Compound  Symmetry  Case  Theory  Remark  Result
CuSn3As5  #11  -  r²SCAN+rVV10  -  formation enthalpy -0.04 eV atom⁻¹
NaSbSe2  #15  -  r²SCAN+rVV10  -  formation enthalpy -0.75 eV atom⁻¹
Nb3SiC  #63  -  PBEsol+DMFT at 600 K with a fixed double counting, paramagnetic  -  band gap of the paramagnetic state from DMFT 0.0 eV; DMFT mass enhancement 1.08; DMFT Sommerfeld coefficient per mole of formula units 6.9 mJ/(mol K²); largest single-axis instantaneous local moment from dynamical mean-field theory 1.71 μB; DMFT long-time local moment along one axis in the paramagnetic state, maximum over sites 0.10 μB
TlRuO3  R-3  -  r²SCAN  -  rigidity modulus 20 GPa; Young's modulus 49 GPa
Ba2CuInS4  #21  -  r²SCAN  -  volume per atom 24.6 Å^3/atom
TaW2N5  #12  -  r²SCAN  -  magnetization M 0.00 Bohr magnetons per atom
LiMnRhO4  #152  -  r²SCAN+U  -  volume per atom 10.3 Å^3/atom
FeCoSi  #216  -  r²SCAN  -  computed VBM–CBM gap 0.00 eV
Ag3CuHf2O6  P63  -  r²SCAN  -  computed VBM–CBM gap 1.03 eV
TiVGa  #194  (11-24)-oriented surface  PBEsol  -  surface energy σ 2.35 J/m^2
TbInSiO5  P21/c  -  r²SCAN  -  volume per atom 12.3 Å^3/atom
Sr3Mo2Al3  #129  -  r²SCAN  the magnetic order is undecided  maximum local magnetic moment 0.08 μB; magnetisation μ0M 0.02 T; spin polarization ratio at the Fermi energy (absolute value) 14 %; lowest energy among non-FM spin configurations, referenced to FM 2 meV per magnetic atom
Bi2UO6  #12  -  r²SCAN  -  volume per atom 14.7 Å^3/atom
BaCu3SbO5  #71  -  r²SCAN  -  formation enthalpy -1.24 eV atom⁻¹
Li2V3O5  #84  -  r²SCAN+U  -  K0 165 GPa
Tl2V2O7  #227  -  r²SCAN+rVV10  -  ρ_calc 8.06 g/cm³; E_compound − E_competing phases 106 meV/atom; cohesive energy 5.00 eV atom⁻¹; density of states at the Fermi level 0.28 per eV per atom